Simulation summary

(010) Nb2Mo2O11 surface in Imm2 / band alignment in G0W0 (on r²SCAN's bands) / G0W0 ionization potential 9.55 eV / one-shot GW electron affinity at the most stable facet 5.87 eV